Computed values

We ran ωB97X-D3(BJ) on gaseous GaMe2(CH2tBu)⁺ (doublet, cation of: dimethyl(neopentyl)gallium) and found that its minimum Ga–C distance between central atom and ligand is 1.930 angstrom, its longest Ga(center)–C(ligand) distance is 2.282 angstrom, its minimum bond angle θ(C–Ga–C) is 104 deg and its maximum C–Ga–C valence angle is 149 deg.

When an N atom (in C10H31N5Ta, which has no bond to the surface; bonded to H, 2 C and Ta) of reacted Ta(NMe2)5 (turned into C10H31N5Ta (with H from the slab, with no bond to the surface)) on Ru(0001) fully covered with fcc-site H (coverage 0.99 per nm²) is calculated with PBEsol ΔSCF on r2SCAN+rVV10 geometries (remark: its lab check passed, but had no case like this; other products may be lower; the hole is probably overscreened in this small cell; a charge-transfer final state, so the main line may lie higher), the Fermi-referenced N 1s XPS binding energy calibrated to a single measured peak is 400.73 eV.

When the gas-phase reaction Co(acac)(cod) → Co(acac) + cod (acac: acetylacetonato, cod: 1,5-cyclooctadiene) is calculated with PBE0-D3(BJ) (remark: not checked against measurements; the functionals disagree widely; a ground state's spin is unsure), the bond-breaking enthalpy at 298 K is 208.0 kJ/mol and the reaction entropy change at 298 K, 1 bar is 189 J/(mol K).

We ran transition-state theory on ωB97M-V//r2SCAN+rVV10 on the reaction O-[C3H9Si]* + HfCp(NMe2)3 → O-Hf(C5H5)(NMe2)2* + [C3H9Si]NMe2 (HfCp(NMe2)3 = (cyclopentadienyl)tris(dimethylamido)hafnium) at a full inhibitor layer of (dimethylamino)trimethylsilane (bound by SiMe3(NMe2) + H* → SiC3H9* + C2H7N; 2.5 per nm²) on amorphous HfO2 with 6.7 OH per nm² (1.19 nm² cell, gas at 10 Pa) (remark: not checked against measurements; a higher saddle may lie on the way; from a constrained structure, not a true saddle; one patch of a glass that a learned potential made; the true top may be higher; with estimated vibrations) and found that its log10 of the surface reaction rate constant relative to the adsorbed state, k in s⁻¹, T = 250 °C is -15.7.

We ran harmonic transition-state theory on rev-vdW-DF2 on the reaction O2* → 2 O* on Si-terminated MnP-type RhSi(011) (axes b < a < c) (remark: this method missed its lab check on barriers; it probably has a faster way to split) and found that its lg(k_fwd/s⁻¹) at 200 °C is 13.0, its lg(k_fwd/s⁻¹) at 300 °C is 13.0, its lg(k_fwd/s⁻¹) at 400 °C is 13.0, its log10 of the backward rate constant in site⁻¹ s⁻¹ at 300 °C and unit coverages is -7.5 and its log10 of the reaction probability per incident gas molecule at 300 °C is 0.0.

When the reaction O-SiHCl2* + H → O-SiCl2* + H2 (hydrogen abstraction by a radical; following O-H* + SiHCl3 → O-SiHCl2* + HCl; the grafted Si is bonded to one O of the surface) on α-cristobalite SiO2(101) at a hydroxyl coverage of 4.9 nm⁻² (one OH per silanol Si) (1.63 nm² cell) is calculated with r2SCAN+rVV10, the ZPE correction to the activation energy relative to the adsorbed state is -0.03 eV, the zero-point correction to ETS − E(separated reactants) is -0.02 eV and the vibrational zero-point energy of the separated products relative to the separated reactants is 0.02 eV.

We ran CCSD(T)//ωB97X-D3(BJ) on the gas-phase dissociation BH3(PH3) → BH2(PH3) + H (remark: not checked against measurements) and found that its bond cleavage energy at 0 K is 3.91 eV.

When the reaction TiCp2* → Ti(cyclo[CCHCHCHCH])(Cp)* + H* on Al-terminated Al3Ti(110) is calculated with harmonic transition-state theory on r2SCAN+rVV10//rev-vdW-DF2 (remark: the same calculation in rev-vdW-DF2 missed its lab check on barriers; the barrier may be too low, as DFT didn't follow the whole path), the log10 of the backward rate constant in site⁻¹ s⁻¹ at 300 °C and unit coverages is 2.9.

When bis(tert-butylimido)bis(dimethylamido)molybdenum adsorbed on m-ZrO2(-111) hydroxylated with 4.5 bridging OH nm⁻² (1.33 nm² cell, gas at 10 Pa) is calculated with transition-state theory on r2SCAN+rVV10 (remark: not checked against measurements; includes a rearrangement of the surface), the log₁₀ of the equilibrium fractional surface coverage of the undissociated molecule at 250 °C, reactions excluded is -0.5.

When vacant O site near the boundary between non-crystalline SiO2 and non-crystalline InGaZnO4 (3.2 Å into the amorphous SiO2 from interface 1, at a site bonded to 2 Si) is calculated with hybrid DFT (HSE06) (remark: one site in one model), the net spin moment of the cell at charge 0 is 0.00 Bohr magnetons and the shortest Si–Si internuclear distance across the vacancy with defect charge q = 0 is 2.39 angstrom.

We ran DFT-PBEsol on vacancy-compensated Lu-doped Pca2₁ HfO2, Lu on 6.25% of cation sites and vacancies on 1.56% of O sites (stress-free, one quasi-random Hf30Lu2O63 cell, uniform polarization reversal with the polar and spacer layers swapping roles) (remark: not checked against measurements; another path to the same state is lower) and found that its energy barrier for polarization reversal is 95.8 meV per formula unit.

We ran transition-state theory on r2SCAN+rVV10 on bis(diethylamino)silane adsorbed on a full inhibitor layer of aniline (bound by aniline → C6H6N* + ½ H2; 2.6 per nm²) on bare Mo(110) (1.54 nm² cell, gas at 10 Pa) (remark: not checked against measurements; with estimated vibrations) and found that its log₁₀ of the equilibrium fractional surface coverage of the undissociated molecule at 250 °C, reactions excluded is -8.2.

We ran DFT (r2SCAN) on HfRuSb (F-43m) (r2SCAN structure) and found that its ρλ at constant λ is 10.5 ×10⁻¹⁶ Ω m².

When Pt2ZrIn (No. 225) (r2SCAN structure) is calculated with HSE06 + Boltzmann transport with a constant mean free path (remark: the same calculation in r2SCAN missed its lab check; the lattice has imaginary phonons at 295 K in one or more functionals), the 1/(e·abs(mean RH)) at 295 K is 94.4 ×10²² cm⁻³ and the μH(295 K) per nm of mean free path is 0.0639 cm2/V·s.

We ran scalar-relativistic CCSD(T) on an isolated pair of neutral Cu and Se atoms (lowest electronic state found, relative to the separate atoms) (remark: not checked against measurements) and found that its interatomic potential at 0.25 Å is 10066.8 eV, its interatomic potential at 0.8 Å is 290.9 eV, its interatomic potential at 0.9 Å is 166.1 eV, its interatomic potential at 1 Å is 97.79 eV, its interatomic potential at 1.1 Å is 59.21 eV and its interatomic potential at 1.2 Å is 36.13 eV.

We ran r2SCAN+rVV10 on polar orthorhombic HfO2 (space group 29) with a cation-site Ce fraction of 9.38% (stress-free, one quasi-random Hf29Ce3O64 cell) and found that its V per cation is 33.87 Å3 and its average polar anion displacement relative to the fluorite structure is 0.273 angstrom.

When the initial uptake of Mo(CO)6 after the inhibitor 1-hexyne (100 Pa; a full layer wherever it stays) on bare Mo(110) versus amorphous SiO2 with 4.1 OH per nm² (precursor at 10 Pa) is calculated with transition-state theory on optB88-vdW//r2SCAN+rVV10 (no better than guessing on published processes) (remark: r2SCAN+rVV10 missed its lab check on sticking probabilities; first steps on ideal surfaces, not a film's selectivity; one patch of a glass that a learned potential made; the slab has a lower form; this approach missed its lab check on selectivity; uptake on Mo(110) may be too low), the log10 of the uptake selectivity for Mo(110) over SiO2 (ratio of rates) at 150 °C is -61.4, the log10 of the uptake selectivity for Mo(110) over SiO2 (ratio of rates) at 250 °C is -50.3 and the log10 of the uptake selectivity for Mo(110) over SiO2 (ratio of rates) at 350 °C is -42.7.

We ran rev-vdW-DF2 on Ag_5 on clean GaAs(110) (unreacted with the surface) (remark: the same calculation in r2SCAN+rVV10 missed its lab check; the flat form isn't level) and found that its energy of the heaped or upright form less the flat-lying form is 0.29 eV.

When the gas-phase reaction Al(CH3O)Cl2 → AlHCl2 + HCHO is calculated with r2SCAN+rVV10//PBE0-D3(BJ) (remark: not checked against measurements), the heat of reaction, ΔH, at 298 K is 223.7 kJ/mol.

We ran transition-state theory on ωB97M(2)//PBE0-D3(BJ) on the gas-phase reaction V(OiPr)4 → VH(OiPr)3 + Me2CO (remark: not checked against measurements; the saddle lies below the separated products) and found that its log10(k∞/s⁻¹) at 200 °C is -6.8, its log10(k∞/s⁻¹) at 300 °C is -3.2 and its log10(k∞/s⁻¹) at 400 °C is -0.6.

We ran PBEsol ΔSCF on r2SCAN+rVV10 geometries on a surface Al atom (bonded to 6 Ru and 3 Al, and to Co of the adsorbate; level with the adsorbate-free surface's top heavy atom) beside intact adsorbed CoCp(CO)2 on bare RuAl(110) (coverage 1.00 per nm²) (remark: its lab check passed, but had no case like this) and found that its Al 2p3/2 chemical shift referenced to the substrate's own Al 2p3/2 line is 0.22 eV.

We ran CCSD(T)//ωB97X-D3(BJ) on the gas-phase dissociative ionization e⁻ + AlCpCl → AlCl + Cp⁺ + 2 e⁻ (remark: not checked against measurements) and found that its thermochemical threshold Eth(0 K) is 9.93 eV.

We ran r2SCAN ΔSCF on Ga on the In site in IGZO (No. 10) (Ga and Zn ordered in rows, charge 0, on the In site with 6 O at 2.17 to 2.23 Å, atom: O with 2 Ga at 1.94 to 2.12 Å and 2 In at 2.22 Å, 2.1 Å from the defect) (remark: such values missed their lab check) and found that its O 1s core-level shift relative to the same site in the perfect crystal is -0.04 eV, its O 1s core-level binding energy shift relative to the average over O sites in the perfect crystal is -0.14 eV, its initial-state contribution to the O 1s core-level shift relative to the same site in the perfect crystal is -0.03 eV and its screening contribution to the O 1s binding-energy shift with respect to the corresponding site in the pristine crystal is -0.01 eV.

We ran r2SCAN with semicore states on an In atom (bonded to 4 O at 1.97 to 2.10 Å) in a-In-Ga-O (cation ratio In:Ga = 3:1) (defect-free, quenched sample 4) (remark: such values missed their lab check, which had only other elements; a learned potential made the glass) and found that its C_Q(¹¹⁵In) is -327 MHz.